With DFT-LDA, we obtain for the Y2CuSe (100) surface (space group Cmcm) (15.4 Å thin film) a calculated electronic band gap of 0.00 eV.